Simulation summary

- orthorhombic Sr2In2O5 (No. 57): r²SCAN heat of formation -2.30 eV per atom
- monoclinic Cu2CdSiTe2S2 (No. 5): HSE06 κL along a at 300 K (HSE06, BTE) 3.22 W/m·K, HSE06-BTE κl ∥ b at 300 K 3.62 W/m·K, κL,c (300 K, BTE, HSE06) 3.65 W/m·K, κ-weighted median phonon MFP (HSE06, BTE, 300 K) 127.6 nm, mean phonon thermal conductivity κph at 300 K for isotopically pure material (Boltzmann transport, HSE06) 3.51 W/m·K, 4ph share of the total scattering rate of heat-carrying phonons at 300 K (HSE06 phonon BTE) 13.5 %